Cd2TeI2 in R-3m; r2SCAN+D4; formation energy per atom: -0.59 eV/atom
Tl2GeTa2O12BAs in P2_12_12_1; DFT (r2SCAN); formation energy per atom: -2.18 eV/atom
Mn4CoN5 in I4/m; DFT (r2SCAN); formation energy per atom: -0.43 eV/atom
In3Zr2Y3 in P6_3/mcm; DFT (r2SCAN); formation energy per atom: -0.46 eV/atom
Ir2B in P4_2/mnm; hybrid DFT (HSE06); formation energy per atom: 0.10 eV/atom
La2MgB2O7 in P-421m; hybrid DFT (HSE06); formation energy per atom: -3.10 eV/atom
Nb6Ta2O in I4/mmm; DFT (r2SCAN); formation energy per atom: -0.47 eV/atom
In3AgCs2Te6 in C2/c; DFT (r2SCAN); formation energy per atom: -0.76 eV/atom
Li4C4As in P2_1/m; DFT (PBEsol); formation energy per atom: -0.28 eV/atom
HgCaO2 in R-3m; r2SCAN+rVV10; formation energy per atom: -1.96 eV/atom
Ta4Cu2O11 in P2_1/c; r2SCAN+U; formation energy per atom: -2.71 eV/atom
Co2MnVSb2 in P-4m2; DFT (r2SCAN); formation energy per atom: -0.22 eV/atom
VNbO4 in I4_1md; r2SCAN+U; formation energy per atom: -2.83 eV/atom
MoB2 in R-3m; optB86b-vdW; formation energy per atom: -0.35 eV/atom; vs measured: MoB2 (hexagonal, P6/mmm): formation enthalpy -96.2 kJ/mol, or -0.332 eV/atom (298 K)
Co2Mn in I4/mmm; DFT (r2SCAN); formation energy per atom: -0.14 eV/atom
BiLu2Ca7LiS4F16 in I4mm; r2SCAN+rVV10; formation energy per atom: -3.64 eV/atom
TiTaIrPtSi2 in Pmm2; DFT (PBEsol); formation energy per atom: -0.83 eV/atom
Ti4MgN5 in I4/m; DFT (r2SCAN); formation energy per atom: -1.81 eV/atom
SnAs2S2 in R-3m; rev-vdW-DF2; formation energy per atom: -0.26 eV/atom
elpasolite-type FeLiK2F6 in Fm-3m; DFT (r2SCAN); formation energy per atom: -2.99 eV/atom
ScAsSe2S in Pnma; r2SCAN+rVV10; formation energy per atom: -1.10 eV/atom
SnSr2O4 in P4_2/ncm; DFT (r2SCAN); formation energy per atom: -2.64 eV/atom
Be30CuBSe32 in Pmm2; hybrid DFT (HSE06); formation energy per atom: -0.89 eV/atom
CsGaTe2 in C2/c; HSEsol; formation energy per atom: -0.83 eV/atom
PdLiSb in P6_3/mmc; DFT (r2SCAN); formation energy per atom: -0.58 eV/atom
Nb4HfN in I4/mmm; DFT (r2SCAN); formation energy per atom: -0.58 eV/atom
Cs2Ge2O3 in I2_13; r2SCAN+rVV10; formation energy per atom: -1.62 eV/atom
RuCa4Ba3 in C2/m; DFT (r2SCAN); formation energy per atom: 0.10 eV/atom
Fe5TiSi4 in R-3m; DFT (r2SCAN); formation energy per atom: -0.38 eV/atom
Ga8Cu2La in I4/mmm; DFT (r2SCAN); formation energy per atom: -0.32 eV/atom
CuTa2O6 in Immm; r2SCAN+U; formation energy per atom: -2.65 eV/atom
MnGeN2 in I-42d; DFT (r2SCAN); formation energy per atom: -0.41 eV/atom